Computed values

4-atom Sb cluster supported on α-cristobalite SiO2(101) with a single-silanol density of 4.9 nm⁻² (most stable configuration found, no reaction with the surface) was studied in rev-vdW-DF2 (remark: the same calculation in r2SCAN+rVV10 missed its lab check), where its binding energy per atom against isolated adatoms (positive if bound) equals 2.34 eV, its energy to detach one atom as an isolated adatom equals 3.81 eV, its binding energy per atom against free atoms (positive if bound) equals 2.53 eV and its energy to split into adsorbed clusters of 2 and 2 atoms equals 2.78 eV.

Within r2SCAN meta-GGA, an O atom (bonded to 1 In, 1 Ga and 1 Zn at 1.81 to 2.05 Å) in amorphous InGaZnO4 of low density (4.75 g/cm³) (defect-free, quenched sample 1) (remark: such values missed their lab check; a learned potential made the glass; the sign means little, as η is near 1) is found to have a quadrupole coupling C_Q of ¹⁷O of -4.97 MHz and a field-gradient asymmetry η of 0.91.

Within r²SCAN+rVV10//rev-vdW-DF2, the surface reaction AlI2_ads → AlI_ads + I_ads on NiAl(110), Al/Ni termination (remark: the same calculation in rev-vdW-DF2 missed its lab check) is found to have an activation barrier from the adsorbed reactant of 0.07 eV.

Within r²SCAN+rVV10, a rearranged form of bare monoclinic HfO2(001), after adsorbing 11.4 HF per nm² (1.05 nm² cell) (remark: a rebuilt layer, which a real surface needn't reach; from a provisional projection) is found to have a mean F-Hf ICOHP (added F bonded to 2 Hf) of -4.09 eV and a mean F-Hf bond order ICOBI (added F bonded to 2 Hf) of 0.40.

Within harmonic transition-state theory on r²SCAN+rVV10//rev-vdW-DF2, the elementary step SiF4* + * → SiF3* + F* on Mo(321) (remark: the same calculation in rev-vdW-DF2 missed its lab check on barriers; the saddle is mainly another motion than the bond's breaking) is found to have a log10 of the forward rate constant in s⁻¹ (200 °C) of 11.2, a log10 of the forward rate constant in s⁻¹ (300 °C) of 11.4, a log10 of the forward rate constant in s⁻¹ (400 °C) of 11.5, a log10 of the backward rate constant in s⁻¹ (300 °C, per site at unit coverages) of -5.2 and a log10 of the reaction probability per collision from the gas (300 °C) of -0.3.

Within r²SCAN+rVV10, Si(111) with a full top-site H termination (one H per top Si atom) after adsorbing 3.5 HF per nm² (cell area 1.15 nm²) (remark: a rebuilt layer, which a real surface needn't reach) is found to have a number of broken back bonds in the cell of 5.

Within B2GP-PLYP-D3(BJ)//ωB97X-D3(BJ), Cl⁻ production by DEA to gas-phase AuCl(C2H4) with Au(C2H4) as the neutral fragment (remark: not checked against measurements) is found to have a thermochemical threshold energy at 0 K of 0.96 eV.

Hf2Pd2In (P4/mbm) was studied in r2SCAN meta-GGA (remark: not checked against measurements; the lattice has imaginary phonons at 295 K in one or more functionals), where its share of the projected density of states at the Fermi level (Hf s orbitals) equals 4 %, its share of the projected density of states at the Fermi level (Hf p orbitals) equals 3 %, its share of the projected density of states at the Fermi level (Hf d orbitals) equals 59 %, its share of the projected density of states at the Fermi level (Pd s orbitals) equals 2 %, its share of the projected density of states at the Fermi level (Pd p orbitals) equals 5 % and its share of the projected density of states at the Fermi level (Pd d orbitals) equals 14 %.

the gas-phase ion-pair process e⁻ + SiF2(SH) → SiF2⁺ + SH⁻ + e⁻ was studied in ωB97M-V//ωB97X-D3(BJ) (remark: not checked against measurements), where its thermochemical threshold energy at 0 K equals 10.12 eV.

Within r²SCAN-D4//ωB97X-D3(BJ), the exchange reaction TiF4(g) + SiH(CH3)3(g) → TiHF3(g) + SiF(CH3)3(g) (remark: not checked against measurements) is found to have a reaction enthalpy at 298 K of 54.4 kJ/mol.

Within r²SCAN+rVV10, single Ni atom on suspended monolayer h-BN with a six-atom nanopore (one ring missing), 6 rim atoms each saturated by one H (at the site where it adsorbs) (remark: this method missed its lab check; the atom pulls one of the sheet's from its place) is found to have a distance from the sheet's mid-plane of 0.68 Å.

Within PBE0-D3(BJ), the gas-phase reaction Ta(SiCl3)Cl4 → TaCl4 + SiCl3 is found to have a Ta-Si distance to the leaving ligand in the reactant of 2.644 Å, a total Wiberg-Mayer bond order to the leaving ligand of 0.74, a relaxed force constant of the bond that breaks of 125 N/m, a Bader charge on the leaving ligand in the reactant of -0.23 e and an electronic dissociation energy to unrelaxed fragments of 233 kJ/mol.